Simulation summary

| Crystal | Case | Method | Remark | log10 P at 25 °C for that cell (dilute-gas permeability P in mol/(m·s·Pa)) |
|---|---|---|---|---|
| organosilicate glass (SiCOH) with CH2 as a quarter of its bridges (modelled as Si32C16O48H32) | one NH3 molecule, at one cell's bottleneck, centred 0.84 Å from the nearest atom of the undisturbed glass, closest contact H to H 1.97 Å | transition-state theory on r²SCAN+rVV10 | not checked against measurements; the glass is a bond-switching model; may hold only below about 10^4 Pa; what the saddle joins is unconfirmed; a lower path may be missing; the top is approximate, as no saddle converged; uncertain by an order of magnitude or more; a real film may be far more permeable | -29.0 |